Simulation summary

Calculations on the etch step (*Si)2(*SiCl)SnCl + HCl(g) → (*Si)2SnCl2 + *SiHCl (HCl breaking the Sn-Si dimer bond; Sn in place of the reacting Si atom) on Si(100)-(2×1), with one Cl on each dimer atom (1.18 nm² cell) with HSE06-D3(BJ)//r2SCAN+rVV10 with a ωB97M-V cluster correction (remark: not checked against measurements) yield an adsorption energy ΔE_ads of the unreacted species (more negative = more strongly bound) of -0.18 eV and an energy change on forming the product from the separated reactants of 0.15 eV. Calculations on the etch step (*O)SiF3 + CF2(g) → SiF3-CF2-*O (CF2 inserting into the Si-O back bond; once the site has reacted with 1 HF) on α-quartz SiO2(0001) with 9.7 geminal OH groups per nm² (1.44 nm² cell) with ωB97M-V//r2SCAN+rVV10 (remark: not checked against measurements) yield an adsorption energy E_ads prior to reaction, with negative values for exothermic adsorption of -0.35 eV and an energy of the product relative to the separated reactants of -0.46 eV. With HSE06-D3(BJ)//r2SCAN+rVV10, we obtain for the reaction GeH4(g) → GeH3* + H* (dissociative adsorption) at the two atoms of one dimer (bare Si and bare Si) on bare Si(001)-2×1 surface with one Ge atom buried just below the reaction site (2.36 nm² cell) (remark: not checked against measurements) an E_ads of the unreacted molecule (negative = bound) of -0.55 eV and an E(product) − E(separated reactants) of -2.47 eV. Calculations on the reaction N-H* + SiHCl3 → N-SiCl3* + H2 (first ligand exchange) on β-Si3N4(0001) with respective NH2 and NH surface densities of 6.0 and 6.0 nm⁻² (1.50 nm² cell) with HSE06-D3(BJ)//r2SCAN+rVV10 with a CCSD(T) cluster correction (remark: not checked against measurements) yield a binding energy of the reactant to the surface (negative if bound) of -0.69 eV, a reaction energy from separated reactants to separated products of -1.19 eV, a reaction energy from isolated reactants to adsorbed products (before desorption) of -1.27 eV and a desorption energy of the gas-phase product of 0.07 eV.